First-principles data

crystal & symmetry & method & result & observed \\
\hline
ZnAl$_3$GeN$_5$ & P1, no. 1 & DFT (r2SCAN) & calculated density 4.45 g cm⁻³; formation energy with respect to competing phases 5 meV atom⁻¹; cohesive energy 5.11 eV/atom & - \\
LiNiCr(PO$_4$)$_2$ & Pmma, no. 51 & r2SCAN+U & calculated density 3.91 g cm⁻³; formation energy with respect to competing phases 26 meV atom⁻¹ & - \\
Na$_6$Fe$_3$(PO$_4$)$_4$ & P$\bar{1}$, no. 2 & r2SCAN+U & calculated density 3.47 g cm⁻³ & - \\
GaGeSe & P$\bar{3}$m1, no. 164 & r2SCAN+D4 & calculated density 5.08 g cm⁻³ & - \\
SrCdO2 & Pnma & DFT (r2SCAN) & calculated density 6.37 g cm⁻³; formation energy with respect to competing phases -8 meV atom⁻¹; cohesive energy 4.25 eV/atom & - \\
Cr$_3$BeN & Cmcm, no. 63 & DFT (r2SCAN) & calculated density 5.83 g cm⁻³; formation energy with respect to competing phases 292 meV atom⁻¹; cohesive energy 4.04 eV/atom; total DOS at the Fermi energy 0.48 per eV per atom & - \\
Ti5ON4 & R-3m & DFT (r2SCAN) & calculated density 5.41 g cm⁻³; formation energy with respect to competing phases 29 meV atom⁻¹; cohesive energy 6.63 eV/atom; total DOS at the Fermi energy 0.48 per eV per atom & - \\
In$_2$Nb$_4$O$_{11}$ & R$\bar{3}$c, no. 167 & DFT (r2SCAN) & calculated density 6.01 g cm⁻³; formation energy with respect to competing phases 51 meV atom⁻¹ & - \\
Cs$_3$KBa$_3$Zn$_4$Sn$_4$Te$_{17}$ & R3m, no. 160 & r2SCAN+rVV10 & calculated density 4.63 g cm⁻³; formation energy with respect to competing phases 98 meV atom⁻¹; cohesive energy 3.09 eV/atom & - \\
Cu$_2$Se$_3$ & Fdd2, no. 43 & r2SCAN+rVV10 & calculated density 5.95 g cm⁻³; formation energy with respect to competing phases 107 meV atom⁻¹; cohesive energy 3.33 eV/atom; total DOS at the Fermi energy 0.35 per eV per atom & - \\
BaAg$_2$P$_4$ & Fddd, no. 70 & r2SCAN+rVV10 & calculated density 5.25 g cm⁻³; formation energy with respect to competing phases 36 meV atom⁻¹; cohesive energy 3.71 eV/atom; total DOS at the Fermi energy 0.08 per eV per atom & - \\
Nd$_2$BiTe$_4$ & Imma, no. 74 & r2SCAN+rVV10 & calculated density 6.58 g cm⁻³; formation energy with respect to competing phases 135 meV atom⁻¹; total DOS at the Fermi energy 0.40 per eV per atom & - \\
BaAu$_2$S$_2$ & I4$_1$/amd, no. 141 & r2SCAN+rVV10 & calculated density 7.52 g cm⁻³; formation energy with respect to competing phases -37 meV atom⁻¹; cohesive energy 4.27 eV/atom & - \\
MgZrN$_2$ & R$\bar{3}$m, no. 166 & DFT (r2SCAN) & calculated density 5.20 g cm⁻³; formation energy with respect to competing phases 11 meV atom⁻¹; cohesive energy 5.84 eV/atom & - \\
Cu$_2$TiTa$_3$O$_{11}$ & Cc, no. 9 & r2SCAN+U & calculated density 7.25 g cm⁻³; formation energy with respect to competing phases 64 meV atom⁻¹ & - \\
wurtzite LiF & P6$_3$mc, no. 186 & DFT (r2SCAN) & calculated density 2.19 g cm⁻³; formation energy with respect to competing phases 32 meV atom⁻¹; cohesive energy 4.37 eV/atom & LiF (Fm-3m): density = 2.6 g/cm³ (single crystal, 293 K), cohesive energy = 850 kJ/mol, or 4.4 eV per atom \\
CaPrCo4P4 & P4/mmm & DFT (r2SCAN) & calculated density 6.11 g cm⁻³; formation energy with respect to competing phases 2 meV atom⁻¹; total DOS at the Fermi energy 0.43 per eV per atom & - \\
CuAgAsP3 & P-1 & r2SCAN+rVV10 & calculated density 5.22 g cm⁻³; cohesive energy 3.55 eV/atom & - \\
Sn4Sb3 & R-3m & DFT (r2SCAN) & calculated density 6.72 g cm⁻³; formation energy with respect to competing phases 35 meV atom⁻¹; cohesive energy 2.91 eV/atom; total DOS at the Fermi energy 0.30 per eV per atom & - \\
MoS2 & R-3m & r2SCAN+rVV10 & calculated density 4.88 g cm⁻³; formation energy with respect to competing phases -256 meV atom⁻¹; cohesive energy 5.04 eV/atom & MoS2 (P63/mmc): cohesive energy = 5.13 eV per atom (heats of formation); MoS2 (hexagonal, P63/mmc): density = 5060 kg/m³ (298 K) \\
AgBi$_3$O$_6$ & P2$_1$/c, no. 14 & DFT (r2SCAN) & calculated density 8.81 g cm⁻³; formation energy with respect to competing phases 42 meV atom⁻¹; cohesive energy 3.65 eV/atom & - \\
ScHfPt$_2$SnBi & P$\bar{4}$m2, no. 115 & DFT (r2SCAN) & calculated density 11.83 g cm⁻³; formation energy with respect to competing phases 11 meV atom⁻¹; cohesive energy 5.61 eV/atom & - \\
Sr$_4$Hf$_2$Ta$_9$Fe$_{10}$Sb$_{11}$S$_4$ & I$\bar{4}$m2, no. 119 & DFT (r2SCAN) & calculated density 9.22 g cm⁻³; formation energy with respect to competing phases 29 meV atom⁻¹; cohesive energy 5.10 eV/atom; total DOS at the Fermi energy 0.03 per eV per atom & - \\
Ba$_2$InUS$_6$ & P2$_1$/c, no. 14 & DFT (r2SCAN) & calculated density 5.22 g cm⁻³; formation energy with respect to competing phases 19 meV atom⁻¹; cohesive energy 4.75 eV/atom & - \\
CrMn4Cu2Al5Si6 & R-3m & DFT (r2SCAN) & calculated density 4.54 g cm⁻³; formation energy with respect to competing phases 152 meV atom⁻¹; cohesive energy 4.04 eV/atom; total DOS at the Fermi energy 0.25 per eV per atom & - \\
IrTe$_2$ & C2/m, no. 12 & vdW-DF-cx & calculated density 10.40 g cm⁻³; formation energy with respect to competing phases -39 meV atom⁻¹; total DOS at the Fermi energy 0.17 per eV per atom & IrTe2 (P-3m1): density = 10.3 g/cm³ (X-ray density) \\
AlV$_3$O$_9$ & C2/c, no. 15 & r2SCAN+U & calculated density 2.84 g cm⁻³; formation energy with respect to competing phases 7 meV atom⁻¹ & - \\
ZrTi4Mo & P-3m1 & DFT (r2SCAN) & calculated density 5.85 g cm⁻³; formation energy with respect to competing phases 108 meV atom⁻¹; cohesive energy 4.93 eV/atom; total DOS at the Fermi energy 1.21 per eV per atom & - \\
BiAlS$_3$ & Pnma, no. 62 & DFT (r2SCAN) & calculated density 5.13 g cm⁻³; formation energy with respect to competing phases 13 meV atom⁻¹; cohesive energy 3.77 eV/atom & - \\
Li$_4$Au$_2$InSn & P$\bar{4}$m2, no. 115 & DFT (r2SCAN) & calculated density 8.00 g cm⁻³; formation energy with respect to competing phases -1 meV atom⁻¹; cohesive energy 2.89 eV/atom; total DOS at the Fermi energy 0.26 per eV per atom & - \\
AgGaSi$_2$P$_4$ & I$\bar{4}$, no. 82 & r2SCAN+rVV10 & calculated density 3.83 g cm⁻³; formation energy with respect to competing phases -7 meV atom⁻¹; cohesive energy 4.00 eV/atom & - \\
NbWONI4 & P1 & r2SCAN+D4 & calculated density 6.19 g cm⁻³; formation energy with respect to competing phases 80 meV atom⁻¹ & - \\